Computed values

formula	symmetry	case	theory	remark	result
BaAs3	C2/m	r2SCAN structure, axes c < b < a	r2SCAN + Boltzmann transport with a constant mean free path	this method missed its lab check; without dispersion, so weakly bound layers or chains may lie too far apart; its Fermi surface is small, so slight doping could change this greatly; it has a gap, or nearly one, in some functional, so may be no metal; so anisotropic that a polycrystal's value can lie far from the mean	ordinary weak-field Hall coefficient at 295 K (negative if electron-like) (averaged over directions) -320 ×10⁻¹⁰ m³/C
Zn3Lu	No. 62	r2SCAN structure, axes b < a < c	r2SCAN+SOC + Boltzmann transport with a constant mean free path	the same calculation in r2SCAN missed its lab check; a component's sign depends on the scattering that is assumed	ordinary weak-field Hall coefficient at 295 K (negative if electron-like) (field along a) 2.67 ×10⁻¹⁰ m³/C; ordinary weak-field Hall coefficient at 295 K (negative if electron-like) (field along b) -0.173 ×10⁻¹⁰ m³/C; ordinary weak-field Hall coefficient at 295 K (negative if electron-like) (field along c) 6.09 ×10⁻¹⁰ m³/C; ordinary weak-field Hall coefficient at 295 K (negative if electron-like) (averaged over directions) 2.86 ×10⁻¹⁰ m³/C